DFT results

Formula; System; Functional; Remark; Isotropic hyperfine parameter a for ¹⁷O [MHz]; Anisotropic ¹⁷O hyperfine coupling constant b (A∥ = a + 2b) [MHz]
baddeleyite-type HfO2; Mn substituting for Hf, charge +1, spin 2, about C1 symmetry, nucleus: O with 1 Mn at 1.84 Å and 2 Hf at 2.09 to 2.15 Å, 1.84 Å from the atom with the most spin; r2SCAN on HSE06 geometries; "the ground state is unsure; in a test radical the isotropic part was over 25% off the all-electron value"; -1.21; 3.13